First-principles data

Q: What does DFT (r2SCAN) give for the orthorhombic Pt2CuB (301) surface [Pnma, no. 62]?
A: The surface formation energy is 1.59 J/m².

Task: estimate the DFT (r2SCAN) result for the orthorhombic MgNi2Ge (001) surface [Pnma, no. 62] (non-spin-polarized).
Answer: work function φ 4.21 eV

Task: estimate the DFT (r2SCAN) result for tetragonal RaAcS2 [I4_1/amd, no. 141].
Answer: compression modulus 58 GPa

Q: What does DFT (r2SCAN) give for the He_{i} defect in δ-Pd2Al3 [P-3m1, no. 164]?
A: The change in the cell's net magnetic moment due to a single helium interstitial is 0.00 μ_B.

Q: What does r2SCAN+rVV10 give for rhombohedral (H3O)NH4Ge2I6 [R3, no. 146]?
A: The shear modulus μ is 5 GPa and the E-modulus is 12 GPa.

Task: estimate the DFT (r2SCAN) result for rhombohedral HfMoSi2N5 [R3m, no. 160].
Answer: calculated density 6.88 g/cm^3, formation energy ΔE_cp relative to the most competing phases 219 meV/atom, cohesive energy 6.10 eV atom⁻¹ and electronic density of states at the Fermi level N(E_F) 0.21 per eV per atom

Q: What does HSE06+D3 give for monoclinic ordered Ge0.0625Si0.9375C [Pm, no. 6]?
A: The magnetic moment is 0.00 μB/atom.

Task: estimate the RPBE result for the (001) surface of Ti3Ta4Ni19Te2 [P-4m2].
Answer: H adsorption energy (RPBE) -0.17 eV, S adsorption energy (RPBE) 1.62 eV and RPBE adsorption energy difference E_ads(H) − E_ads(S) -1.79 eV

Q: What does DFT (r2SCAN) give for Fe4Co2GaBi2 [Cmcm]?
A: The largest site-resolved magnetic moment is 3.00 μ_B, the magnetic polarization J is 1.17 T and the modulus of the electron spin polarization P(E_F) is 20 %.

Task: estimate the r2SCAN+rVV10 result for MgO2 [Pnnm].
Answer: shear modulus μ 85 GPa and E-modulus 214 GPa

Q: What does DFT (r2SCAN) give for the tetragonal LaSc8Mg23 (100) surface [P4/mmm, no. 123]?
A: The surface formation energy is 0.97 J/m².

Q: What does DFT (r2SCAN) give for trigonal BiGaTeO6 [P-31c, no. 163]?
A: The compression modulus is 151 GPa.

Task: estimate the r2SCAN+rVV10 result for monoclinic HgIn2(P2S6)2 [P2, no. 3].
Answer: heat of formation -0.43 eV atom⁻¹

Task: estimate the r2SCAN+rVV10 result for monoclinic Be5Se7 [Cm, no. 8] (non-spin-polarized).
Answer: heat of formation -0.68 eV atom⁻¹

Task: estimate the DFT (r2SCAN) result for TmMnFe5Sn6 [Cmm2].
Answer: calculated density 8.78 g/cm^3, formation energy ΔE_cp relative to the most competing phases 40 meV/atom and electronic density of states at the Fermi level N(E_F) 0.36 per eV per atom

Q: What does hybrid DFT (HSE06) give for orthorhombic Li4AgI5 [Pna2_1, no. 33]?
A: The theoretical band-gap energy is 4.61 eV.